DFT results

Calculations on C2H10F10N2Np2 [C2/c] with r²SCAN+rVV10 yield a N–H nearest-neighbor distance of 1.03 Å, a H–C nearest-neighbor distance of 1.09 Å, a H–F nearest-neighbor distance of 1.67 Å and a Np–F nearest-neighbor distance of 2.21 Å.
Calculations on Sn2Ag2Ca2Ba [R-3m] with DFT (r2SCAN) yield an elastic shear modulus of 25.5 GPa, a Young's modulus of 62.9 GPa, a Poisson's coefficient ν of 0.23, a density of 5.30 g/cm^3, a bulk modulus (K) of 37.4 GPa and a universal anisotropy index A^U of 0.42.
Calculations on UHg2TlBr6 [Fm-3m] with r²SCAN+U yield a net magnetic moment μ of 0.00 Bohr magnetons per atom.
Calculations on Ga2SnF8 [P-3m1] with DFT (r2SCAN) yield a B/G ratio of 4.20, a longitudinal sound velocity of 4.61 km s⁻¹, a speed of sound (transverse waves) of 1.96 km s⁻¹, a mean sound velocity vm of 2.22 km s⁻¹, a θ_Debye of 272 K and a minimal lattice thermal conductivity (k_min) of 0.81 W/(m·K).